Within BLYP, a Se dopant on a B site (Se(B)) in hexagonal Mg3BN3 [P63/mmc] (1 out of 8) is found to have a calculated max. energy gap near EF of 0.968 eV and a calculated E_gap (HOMO-LUMO) of 0.341 eV. monoclinic Mg6S5Se [C2/m] was studied in HSE06, where its calculated max. energy gap near EF equals 3.542 eV and its calculated E_gap (HOMO-LUMO) equals 3.542 eV. Within PBEsol, a Pb dopant on a Ru site (Pb(Ru)) in rhombohedral RuLaBa2O6 [R-3] (1 out of 4) (remark: not the ground state) is found to have a calculated max. energy gap near EF of 0.210 eV and a calculated E_gap (HOMO-LUMO) of 0.000 eV. Within r²SCAN, a Sn dopant on a Si site (Sn(Si)) (site 2 of 2) in triclinic AuSiAs [P1] (1 out of 12) is found to have a calculated max. energy gap near EF of 0.540 eV and a calculated E_gap (HOMO-LUMO) of 0.540 eV. Within PBEsol, a neutral Ta-on-Fe antisite defect (Ta(Fe)) in trigonal Ba3Fe3Si2TaO14 [P321] (46-atom simulation cell) (remark: not the ground state) is found to have a calculated max. energy gap near EF of 0.993 eV and a calculated E_gap (HOMO-LUMO) of 0.000 eV. Within BLYP, a P dopant on a N site (P(N)) (next to 3 Mg and 2 Ta) in monoclinic TaMg2N3 [C2/c] (1 out of 24) is found to have a calculated max. energy gap near EF of 1.388 eV and a calculated E_gap (HOMO-LUMO) of 1.388 eV. Within PBEsol, a Co dopant on a Ti site (Co(Ti)) in Ruddlesden–Popper Ti2Sr3O7 [I4/mmm] (1 out of 4) is found to have a calculated max. energy gap near EF of 0.318 eV and a calculated E_gap (HOMO-LUMO) of 0.000 eV. Experiment gives undoped Ti2Sr3O7 (layered perovskite, I4/mmm) a band gap of 3.2 eV. Within HSE06, monoclinic AlSrSiN3 [P21] is found to have a calculated max. energy gap near EF of 4.613 eV and a calculated E_gap (HOMO-LUMO) of 4.613 eV. rhombohedral AlIn2ScO6 [R3] was studied in LDA, where its calculated max. energy gap near EF equals 2.724 eV and its calculated E_gap (HOMO-LUMO) equals 2.724 eV. Within HSE06, a S dopant on an As site (S(As)) (site 4 of 7) in monoclinic In8PAs7 [Cm] (1 out of 21) is found to have a calculated max. energy gap near EF of 0.226 eV and a calculated E_gap (HOMO-LUMO) of 0.000 eV. A neutral Ca-on-Ba antisite defect (Ca(Ba)) in orthorhombic MnCaBaTe3 [Cmcm] (36-atom simulation cell) was studied in LDA (remark: not the ground state), where its calculated max. energy gap near EF equals 0.727 eV and its calculated E_gap (HOMO-LUMO) equals 0.727 eV. trigonal ZnHgCd4Se6 [P3m1] was studied in HSE06, where its calculated max. energy gap near EF equals 1.055 eV and its calculated E_gap (HOMO-LUMO) equals 1.055 eV. Bi substituting for Pb (site 1 of 4) in Pb7S5Se2 [P-1] (1 in 14) was studied in BLYP, where its calculated max. energy gap near EF equals 0.494 eV and its calculated E_gap (HOMO-LUMO) equals 0.000 eV. A P dopant on a N site (P(N)) (site 3 of 3) in trigonal AlIn2Sc3N6 [P-3m1] (1 out of 18) was studied in PBE0-1/3, where its calculated max. energy gap near EF equals 3.380 eV and its calculated E_gap (HOMO-LUMO) equals 3.380 eV. Within r²SCAN, a B dopant on a Si site (B(Si)) (site 1 of 3) in monoclinic Sn2Si3Ge5 [Cm] (1 out of 9) is found to have a calculated max. energy gap near EF of 0.237 eV and a calculated E_gap (HOMO-LUMO) of 0.000 eV. Within r²SCAN0, tetragonal UK2O4 [I4/mmm] is found to have a calculated max. energy gap near EF of 5.016 eV and a calculated E_gap (HOMO-LUMO) of 5.016 eV.